Simulation summary

Within DFT (r2SCAN), the Cl-O pair (Cl off-centre on a vacant Ru site and interstitial O) in Ru in P63/mmc (96-site supercell, 4.22 Å apart, sharing 1 host neighbour, Cl beside 4 Ru, O beside 4 Ru) (remark: not checked against measurements; may include binding to the vacancy beside Cl; the interaction reaches far, so further shells and periodic images may matter) is found to have an E_b (positive if bound) of 0.287 eV.